Relaxed structures from a DFT study of the aqueous cleavage of the Si-O bond of SiF3-OPO(OH)2 (a cluster model of phosphosilicate glass) by F⁻; 3 further explicit waters

They can include metastable forms and fragments. Learned potentials proposed many of the starting structures.

An intermediate (4 F, 8 H, 7 O, 1 P and 1 Si atoms, charge -1, singlet), relaxed in B3LYP-D4 in a continuum of water:
21
pbc="F F F"
O -1.385 1.59 -2.771
P -1.152 0.8 -1.545
O -1.15 -0.741 -1.849
O -2.249 1.108 -0.468
O 0.203 1.09 -0.789
Si 1.848 0.936 -1.06
F 2.748 2.273 -1.295
F 2.099 1.098 0.617
F 2.561 -0.529 -0.992
F 1.65 0.763 -2.715
O -1.983 0.187 1.924
O -0.331 -2.322 0.017
O 0.591 -0.689 2.02
H -0.831 -1.36 -1.1
H -2.118 0.733 0.475
H 1.21 -0.031 1.639
H -2.136 0.892 2.571
H 0.394 -2.875 -0.316
H 0.06 -1.797 0.758
H 1.016 -1.032 2.822
H -1.044 -0.097 2.057

An intermediate (4 F, 8 H, 7 O, 1 P and 1 Si atoms, charge -1, singlet), relaxed in B3LYP-D4 in a continuum of water:
21
pbc="F F F"
O 1.801 1.906 0.046
P 2.089 0.449 0.56
O 1.901 0.513 2.144
O 3.453 0.027 0.172
O 0.947 -0.453 0.028
Si -0.399 -1.428 0.542
F 0.382 -2.857 0.196
F -1.835 -2.205 0.902
F 0.111 -1.453 2.157
F -0.671 2.256 -0.187
O -0.97 -1.324 -1.221
O -0.809 0.903 -2.434
O -1.307 0.162 0.906
H 1.294 -0.186 2.475
H -2.269 0.091 1.013
H -0.889 -0.428 -1.738
H 0.81 2.134 -0.026
H -0.74 1.537 -1.672
H 0.029 0.983 -2.917
H -1.853 -1.693 -1.39
H -1.074 1.066 0.444
